B2GP-PLYP-D3(BJ)//ωB97X-D3(BJ) gives the gas-phase dissociative ionization e⁻ + AlH(OH) → Al(OH)⁺ + H + 2 e⁻ (remark: not checked against measurements) a thermochemical threshold at 0 K of 10.31 eV.

PBEsol on HSE06 geometries predicts that an aluminum monovacancy in alpha-aluminum(III) oxide (charge +1, spin 1, about C1 symmetry, nucleus: Al with 6 O at 1.81 to 2.00 Å, 1.93 Å from the atom with the most spin) (remark: the state is in doubt) has an aluminum-27 nuclear quadrupole coupling eQV_zz/h of 4.32 MHz and a local spin population from Voronoi analysis of -0.004 electrons.

ωB97M-V/SMD//B3LYP-D4 with 12 explicit outer waters plus a DLPNO-CCSD(T) correction found without them gives the aqueous equilibrium [Ge(HO2)(OH)3(H2O)] + H2O2 ⇌ [Ge(HO2)2(OH)2(H2O)] + H2O (ligand, in any protonation state: peroxide) (remark: not checked against measurements, and ωB97M-V/SMD's mean absolute error on binding constants is 1.8 log units) a log_10 K (25 °C) of -2.9.

RPBE+D4 gives Co at the coincidence interface of Cu(111) with two sheets of graphene (one solute atom per 0.66 nm², matched at 12:13 surface cells, rotated by 16.1°, graphene strained by -1.5% and -1.5%) (remark: the same calculation in r2SCAN missed its lab check; an idealized interface, with no sites tried inside the graphene) a change in ideal cleavage energy per impurity atom with the impurity staying on graphene (Rice–Wang, negative if weakening) of 4.03 eV.

CCSD(T)//PBE0-D3(BJ) gives the gas-phase reaction Zr(MeCp)2Me(OMe) + H2O → Zr(MeCp)2(OH)(OMe) + CH4 (remark: not checked against measurements) a ΔH(298 K) of reaction of -140.6 kJ/mol.

DFT (LDA) gives a rutile cell of 8 TiO₂ formula units with 2 Ti replaced with Al and 1 O atom removed (lowest arrangement found, (101) film strained 50% of the way to the lattice of IrO2, space group P1, the ideal rutile cell's axes) (remark: the same calculation in r2SCAN+rVV10 missed its lab check; r2SCAN+rVV10 missed a lab check of how strain shifts anatase's soft mode; undoped rutile TiO2 comes out much too soft) an a-axis soft-mode frequency of 271 1/cm, a soft TO mode frequency for E ∥ b of 271 1/cm, a c-axis soft-mode frequency of 125 1/cm, a Δε_soft/ε_ion along a of 0.11, a soft-mode fraction of the ionic dielectric constant along b of 0.12 and a soft-mode fraction of the ionic dielectric constant along c of 0.13.

ωB97M-V/C-PCM//B3LYP-D4 predicts that the aqueous cleavage of the B-O bond of B(OH)2-OB(OH)2 (a cluster model of B2O3) by HF (3 further explicit waters, etchant at 1 mol/L, associative path) (remark: this method missed its lab check; the change with temperature is unreliable) has a log10 of the per-bond transition state theory rate in s⁻¹ at 80 °C in 1 M etchant of 3.8.

PBE0-D3(BJ)//ωB97X-D3(BJ) gives the gas-phase dissociative ionization e⁻ + Pd(acac)2 → Pd(acac)⁺ + acac + 2 e⁻ (acac: acetylacetonato) (remark: not checked against measurements) a thermochemical threshold at 0 K of 10.91 eV.

ωB97M-V/SMD//B3LYP-D4 gives the aqueous cleavage of the Ge-Ge bond of Ge(OGeH3)3-GeH3 (a cluster model of germanium under its native oxide) by water (3 further explicit waters, in pure water, associative path) (remark: this method missed its lab check; ωB97M-V's barriers for Ge and SiGe are far above those from measured etch rates) a gas-phase electronic contribution to ΔG‡ at 25 °C of 135.2 kJ/mol, an implicit-solvent correction to the activation free energy at 25 °C of -35.6 kJ/mol, a ZPE correction to the activation free energy at 25 °C of 4.1 kJ/mol, a ΔH‡_thermal (25 °C, excl. ZPE) of -4.2 kJ/mol and an entropy term (-TΔS) of the free energy barrier at 25 °C of 55.9 kJ/mol.

DFT-HSE06 predicts that Li on Ga's site in beta-Ga2O3 in C2/m (on the Ga site with 6 O neighbours at a mean 2.00 Å, net spin 1 μB at charge -1 and 0 μB at charge -2, in a metastable form at charge -1) (remark: the host also self-traps holes; such values missed their lab check) has a FWHM at 0 K of the luminescence from hole capture by a centre of charge -2 of 0.40 eV.

ωB97M-V/C-PCM//B3LYP-D4 gives the aqueous cleavage of the Si-Si bond of SiF-Si under the dimer of a nine-atom cage cut from Si(100) and capped with H (a cluster model of silicon) by F⁻ (3 further explicit waters, etchant at 1 mol/L, associative path) (remark: this method missed its lab check) a G(reactant complex) − G(separated reactants) at 25 °C of 34.0 kJ/mol, a free-energy difference at 25 °C (first intermediate, an adduct, minus separated reactants) of 16.6 kJ/mol, a second-intermediate free energy referenced to the free reactants (bond broken, entering group bonded to the centre, 25 °C) of 46.4 kJ/mol, a ΔG(INT3) vs. separated reactants (bond broken, new group on the center, 25 °C) of 49.6 kJ/mol, a relative Gibbs energy of TS4 (hydrogen transfer, 25 °C, separated reactants taken as zero) of 50.7 kJ/mol and a free energy of the product complex with respect to the isolated reactants at 25 °C of -94.9 kJ/mol.

r2SCAN+rVV10//rev-vdW-DF2 predicts that Br₄MoO in P1̄, triclinic (remark: not checked against measurements; has imaginary modes) has a harmonic-phonon ΔHf at 298 K relative to Mo(s), O₂(g) at 1 bar and Br₂(g) at 1 bar of -1.074 eV per atom.

r2SCAN on HSE06 geometries predicts that a gallium monovacancy in wurtzite gallium mononitride in P6₃mc, hexagonal (charge 0, spin 3/2, about C3v symmetry, nucleus: N with 3 Ga at 1.92 Å, with the most spin, mean of 4 alike) has a quadrupolar coupling constant CQ for nitrogen-14 of 2.74 MHz and a local spin population from Voronoi analysis of 0.654 electrons.

transition-state theory on ωB97M(2)//PBE0-D3(BJ) predicts that the gas-phase reaction SeH(NiPr2) → Se + HNiPr2 (remark: not checked against measurements; the products need a change of spin) has a decadic logarithm of k∞ in s⁻¹ at a temperature of 200 °C of -1.8, a decadic logarithm of k∞ in s⁻¹ at a temperature of 300 °C of 0.8 and a decadic logarithm of k∞ in s⁻¹ at a temperature of 400 °C of 2.6.

PBE0-D3(BJ) predicts that the gas-phase reaction SiMeF3 → SiMeF2 + F has a Si-F bond distance to the departing ligand in the reactant complex of 1.579 Å, a total Wiberg-Mayer bond order to the dissociating ligand of 0.68, a relaxed force constant (1/compliance constant) of the scissile bond of 570 N/m, a Bader charge of the leaving ligand in the reactant of -0.85 e and an electronic dissociation energy to frozen fragments of 670 kJ/mol.

rev-vdW-DF2//r2SCAN+rVV10 predicts that the etch step (*O)SiF3 + HF(g) + HF(g) → *OH + HF(g) + SiF4(g) (HF breaking the last Si-O back bond, with a second HF as the proton's relay; once the site has reacted with 1 HF) on amorphous SiO₂ surface bearing 4.1 OH per square nanometre (at a site where one Si atom starts bonded to F at 1.56, F at 1.57, F at 1.57, O at 1.59 Å, 1.45 nm² cell) (remark: not checked against measurements; one patch of a glass that a learned potential made; one site of one small amorphous model; the surface is metastable, as it has a lower form) has an initial-state coadsorption energy E_coads for both molecules (negative values indicate binding) of -1.25 eV, a reaction energy ΔE = E(separated products) − E(separated reactants) of -0.23 eV, a reaction energy to the adsorbed products, referenced to the separated reactants, excluding desorption of -0.99 eV and an E_des,total (both gaseous products) of 0.76 eV.

r2SCAN with semicore states predicts that an O atom (bonded to 3 In and 1 Ga at 1.97 to 2.34 Å) in In-Ga-Zn oxide (amorphous, 2:1:1 metal atomic ratio) (defect-free, quenched sample 2) (remark: such values missed their lab check; a learned potential made the glass) has a ¹⁷O quadrupolar coupling constant C_Q of -3.70 MHz.

rev-vdW-DF2 gives AbA/BcB/CaC-stacked 3-layer WS₂ (sites lettered from the bottom, anions in capitals, doped by two symmetric gates, carriers at 300 K, atoms held fixed) (remark: not checked against measurements) a fraction of the 2DHG in layer 1 from the bottom at sheet density ps = 0.3×10¹³ cm⁻² of 0.16, a fraction of the 2DHG in layer 2 from the bottom at sheet density ps = 0.3×10¹³ cm⁻² of 0.57, a fraction of the 2DHG in layer 3 from the bottom at sheet density ps = 0.3×10¹³ cm⁻² of 0.28, a fraction of free carriers localised on layer 1 from the bottom at an electron concentration of 0.3×10¹³ cm⁻² of 0.41, a fraction of free carriers localised on layer 2 from the bottom at an electron concentration of 0.3×10¹³ cm⁻² of 0.43 and a fraction of free carriers localised on layer 3 from the bottom at an electron concentration of 0.3×10¹³ cm⁻² of 0.16.

r2SCAN+rVV10 on rescaled rev-vdW-DF2 geometries gives subsurface interstitial O under the Si-terminated Mo3Si(110) surface (1.5 O atoms/nm², most stable site up to 2.15 Å deep) (remark: the same calculation in rev-vdW-DF2 missed its lab check on pure metals) an E_abs (O reference: H₂O(g) − H₂(g), exothermic if < 0) of 2.48 eV and a relative energy (on-surface oxygen taken as zero) of 3.12 eV.

harmonic transition-state theory on optB88-vdW//rev-vdW-DF2 gives the surface reaction Zn(C₂H₅)Cl_ads → Zn(C₂H₅)_ads + Cl_ads on single-crystal Ir(111) (remark: the same calculation in rev-vdW-DF2 missed its lab check on barriers) a log₁₀(k_−1/s⁻¹), reverse step, per site with θ = 1 for each reacting adsorbate, T = 300 °C of 11.2 and a log10 γ at 300 °C, γ = reaction probability per gas-surface collision of 0.0.

DFT-r2SCAN predicts that Mo substituting for Al at the (101)[010] symmetric tilt grain boundary in θ-CuAl2 (substituting for Al 1.4 Å from the boundary plane, one solute atom per 0.92 nm²) (remark: not checked against measurements; a lower structure of the clean boundary exists) has a bulk-to-segregation-site energy difference for the solute, substitutional in bulk CuAl₂ as reference (negative = exothermic segregation) of -0.28 eV.

transition-state theory on rev-vdW-DF2//r2SCAN+rVV10 predicts that aniline adsorbed on clean (111) facet of Cu (0.88 nm² cell, gas at 10 Pa) (remark: this method missed its lab check on desorption) has a log10 θeq of the intact molecule at 250 °C, neglecting reactions of -5.5.

LAK on r2SCAN geometries gives an O atom (bonded to 1 Ga and 3 Zn; to 1 Ga and 2 Zn without the defect; 3.75 Å from the defect) at an O vacancy (charge +2; the missing O was bonded to 1 In, 1 Ga and 1 Zn; nearest metals Zn at 2.2 Å, Ga at 2.5 Å, In at 2.7 Å, Ga at 3.2 Å and In at 3.4 Å) in amorphous InGaZnO4 (cooled at 3 K/ps) (remark: such values missed their lab check; a learned potential made the glass) a ¹⁷O quadrupolar coupling constant C_Q of 4.05 MHz.

transition-state theory with Eckart tunneling on CCSD(T)//ωB97X-D3(BJ) gives the bimolecular gas-phase abstraction step H + MoO₂I₂ → MoO₂I + HI (remark: not checked against measurements; in ωB97M-V at 300 °C it's limited by collisions, so only an upper bound; part of the path wasn't followed, so the barrier may be higher; a far lower saddle may exist; overstated, as the saddle lies below the reactants; its basis overbinds saddles with such heavy atoms, so the barrier is probably too low) a log₁₀ of the rate coefficient in cm³ molecule⁻¹ s⁻¹ at 100 °C in the high-pressure limit of -8.7, a log₁₀ of the rate coefficient in cm³ molecule⁻¹ s⁻¹ at 200 °C in the high-pressure limit of -8.6, a log₁₀ of the rate coefficient in cm³ molecule⁻¹ s⁻¹ at 300 °C in the high-pressure limit of -8.6 and a log₁₀ of the rate coefficient in cm³ molecule⁻¹ s⁻¹ at 400 °C in the high-pressure limit of -8.5.

PBE0-D3(BJ) gives the gas-phase reaction Mo(acac)3 + H2 → MoH(acac)2 + Hacac (acac: acetylacetonato) (remark: not checked against measurements) a ΔH(298 K) of reaction of 172.9 kJ/mol and an entropy of reaction at 298 K and 1 bar of 97 J/(mol K).

r2SCAN + SOC + Boltzmann transport with a constant mean free path predicts that L12 Pt₃Zr in Pm3̄m, cubic (r2SCAN structure) (remark: the same calculation in r2SCAN missed its lab check; the mean Hall coefficient's sign depends on the scattering that is assumed) has an ordinary Hall coefficient for ωcτ ≪ 1 at 295 K (RH < 0 for electrons) of -33.9 ×10⁻¹⁰ m³/C.

binary-encounter-Bethe (BEB) theory on Hartree-Fock orbitals with an ωB97M-V threshold predicts that gaseous Ga(hfac) (name: (hexafluoroacetylacetonato)gallium) (remark: not checked against measurements) has a 70 eV total electron ionisation (EI) cross-section of 16.4 Å², a 100 eV total electron ionisation (EI) cross-section of 17.4 Å², a 200 eV total electron ionisation (EI) cross-section of 15.9 Å², a 500 eV total electron ionisation (EI) cross-section of 10.5 Å² and a 1000 eV total electron ionisation (EI) cross-section of 6.74 Å².

rev-vdW-DF2//r2SCAN+rVV10 predicts that the reaction OH* + BuSH → SBu* + H2O (BuSH = butanethiol) on amorphous Si2N2O with 1.7 NH2, 3.4 OH and 3.4 NH per nm² (1.18 nm² cell) (remark: not checked against measurements; its edge-sharing tetrahedra may be unusually reactive; one patch of a glass that a learned potential made; the slab has a lower form) has an energy of the adsorbed products relative to the separated reactants of -0.31 eV, a net reaction energy with reactants and products at infinite separation of 0.30 eV and an energy of desorption of the volatile product of 0.61 eV.

transition-state theory on r2SCAN+rVV10 predicts that atomic helium (one atom) on free-standing single-layer graphene with one V_C defect (remark: not checked against measurements; assumes that the spin changes freely; rough, by a factor of ten or more; no tunnelling) has a per-pore rate of crossing the membrane barrier as log₁₀(r/s⁻¹), from the free gas at 25 °C and 1 bar of -55.3, a log10 A (through-sheet barrier-crossing prefactor A in s⁻¹ per opening, from gas at 1 bar, 25 °C) of 4.9, a per-pore rate of crossing the membrane barrier as log₁₀(r/s⁻¹), from the free gas at 400 °C and 1 bar of -20.8 and a log10 A (through-sheet barrier-crossing prefactor A in s⁻¹ per opening, from gas at 1 bar, 400 °C) of 5.8.

HSE06 on r2SCAN+rVV10 geometries gives h-BN-like ZnO with 50% Cd substitution on the cation sublattice, layers constrained to be planar (stress-free, one quasi-random Zn24Cd24O48 cell) (remark: this method missed its lab check) a theoretical electronic band gap (counting any defect levels) of 1.65 eV.

RPBE on rescaled r2SCAN geometries gives a free-standing [0001] nanowire (d = 0.87 nm) of tungsten monocarbide in P6̄m2, hexagonal (16 atoms per repeat, as W8C8, 300 K, current along the wire) (remark: not checked against measurements) a ballistic conductance for a Fermi level shift of -0.2 eV of 7.85 G₀, a ballistic conductance for a Fermi level shift of -0.1 eV of 6.49 G₀, a ballistic conductance for a Fermi level shift of +0.1 eV of 8.68 G₀ and a ballistic conductance for a Fermi level shift of +0.2 eV of 7.06 G₀.

ωB97M-V//ωB97X-D3(BJ) gives the gas-phase dissociative electron attachment e⁻ + Mo(NtBu)(NMe2)2 → Mo(NMe2)2 + NtBu⁻ (remark: not checked against measurements; the double hybrid and the other functionals disagree; a ground state's spin is unsure) a thermochemical threshold at 0 K of 4.33 eV.